DFT results

Task: estimate the r2SCAN+rVV10 result for La2AgSb (space group P4/mmm, tetragonal).
Answer: small-sphere absorption in water over the 400–700 nm range 18 μm²/μm³ and small-sphere absorption in water over the 700–1350 nm range 7.3 μm²/μm³